{"compound": "KO₆Ru₂Sc", "space_group": "No. 123", "method": "LAK", "DOS near EF (about ±0.2 eV) [states/eV per atom]": 0.498}